HSE predicts that a (100)-oriented surface of molybdenum cobalt phosphide MoCoP (Pnma) (8.6 Å slab) has a theoretical E_gap of 0.0 eV.
r²SCAN gives a (010)-oriented surface of Hf-Nb-Al compound Hf2NbAl (Cmcm) (9.9 Å slab) an electron work function of 3.8 eV.
HSE predicts that a neutral vacancy on the Ag sublattice (site 1 of 5) in Ag-Zn-Ga compound Ag12Zn3Ga (P4/mmm) (32 atoms per supercell, pure elements as reference) (remark: doubtful: it includes the strain energy of another functional's geometry) has a formation energy of 0.6 eV.
r²SCAN predicts that a (10-11)-oriented surface of Pt-Ag compound PtAg2 (P-3m1) (6.9 Å slab) has a density of states within about 0.2 eV of the Fermi energy of 0.435 states/eV per atom.
PBEsol+D3(BJ)-ATM gives a neutral O interstitial defect in sodium radium iridium hydride NaRaIrH6 (F-43m) (36 atoms per supercell) a cell spin magnetic moment of 2 μB and a largest atomic spin magnetic moment of 1.198 μB.
GGA-PBEsol gives Hf2Ti2N (Cmmm) (remark: doubtful: it relaxed to a cell whose proportions differ from the given one's by over 8%) an enthalpy of formation of -0.8 eV per atom.
DFT-LDA predicts that a neutral vacancy on the Sb sublattice (site 1 of 3) in Y6AsSb5 (C2/m) (36 atoms per supercell) has a density of states within about 0.4 eV of the Fermi energy of 0.257 states/eV per atom.
N12 predicts that a (10-10)-oriented surface of Sc-Ru-Ir-Al compound Sc3Ru2IrAl3 (P-62m) (11.7 Å slab) has an electron work function of 3.1 eV.
PBEsol+D3(BJ) predicts that the CuSbS(010) surface (Pnma) (5.9 Å slab) has a theoretical E_g^dir of 0.523 eV.
rev-vdW-DF2 predicts that BiSb3S2Se2Te2 (Cm) has an enthalpy of formation of -0.3 eV per atom.
GGA-PBEsol predicts that the Cr-Fe-Al compound Cr2FeAl (F-43m) (remark: doubtful) has a density of states within about 0.2 eV of the Fermi energy of 0.745 states/eV per atom, a Fermi velocity averaged over the Fermi surface of 2.217 10⁵ m/s, a spin polarisation near the Fermi level of -72.68 %, a Hill-averaged shear modulus G_H of 108.0 GPa, a Hill Young's modulus E_H of 276.8 GPa and a stiffness matrix element C11 of 329.6 GPa.
DFT-LDA gives substitutional P on the S site (site 3 of 5) in hafnium niobium sulfide Hf4NbS10 (C2/m) (1-in-30 replacement) (remark: doubtful: it includes the strain energy of another functional's geometry) a substitution energy E_sub of 2.3 eV.
PBEsol+DMFT predicts that substitutional Be on the Fe site in L21 MnFe2Si (12.5% Be doping) has a largest local d moment surviving at long times in the paramagnet of 2.651 μB and a maximum instantaneous local moment of a d shell of 2.998 μB.
HSE predicts that substitutional Cd on the Au site (site 2 of 3) in Ba-Au compound BaAu12 (C2/m) (1-in-24 replacement) has a substitution energy E_sub of -0.5 eV.
GGA-PBEsol predicts that a (100)-oriented film of Ba-Mg-Au-Zn compound BaMgAu2Zn (~9 Å thick, outermost Au replaced by Pd) has an electron work function of 3.3 eV.
N12 gives Ta substituting for Nb (site 1 of 2) in NbS3-I (P-1) (1 in 8) (remark: doubtful: it includes the strain energy of another functional's geometry) a substitution energy E_sub of 0.2 eV.
SevenNet-l3i5 (machine-learned potential) gives substitutional Bi on the Sn site in Ti-Ru-Ir-Sn compound TiRuIrSn (I-4m2) (1-in-8 replacement) a substitution energy E_sub of 1.2 eV.
MS1 gives substitutional Ge on the In site (next to 4 Sb) in InAlPSb (R3m) (1-in-8 replacement) (remark: doubtful: it includes the strain energy of another functional's geometry) a substitution energy E_sub of 0.6 eV.
r²SCAN gives Be2Sn2PAs3 (C2) an electron effective mass of 0.31 m0.
MACE-MPA-0 (machine-learned potential) predicts that the titanium vanadium boride Ti3VB4 (Cm) has a Hill-averaged shear modulus G_H of 178.6 GPa, a Hill Young's modulus E_H of 421.9 GPa, a highest phonon frequency at q = 0 for the cell used in the calculation of 685.0 cm-1, a mixing enthalpy with respect to Cmcm VB and Cmcm TiB of -3.194 meV atom⁻¹, a Poisson's ratio (Voigt–Reuss–Hill average) of 0.181 and an aggregate compressional wave velocity V_P of 9.712 km s⁻¹.
HSE12s predicts that a (110)-oriented surface of indium tin telluride In4SnTe5 (I4/mmm) (12.4 Å slab) has an electron work function of 4.4 eV.
r²SCAN gives a neutral Os vacancy in Cs2OsCl6 (Fm-3m) (36-atom cell) an avg. 1NN radial relaxation around the defect (+ outward, − inward) of 0.673 Å and a maximum host-atom displacement of 0.673 Å.
r²SCAN predicts that a neutral Cl-on-Br antisite in Rb2MnCl5Br (I4mm) (36 atoms per supercell) has a cell spin magnetic moment of 12 μB and a largest atomic spin magnetic moment of 3.107 μB.
MS-B86bl predicts that substitutional Sn on the vanadium site in nickel vanadium selenide NiV2Se6 (C2/m) (1-in-6 replacement) (remark: doubtful: it includes the strain energy of another functional's geometry) has a substitution energy E_sub of 2.8 eV.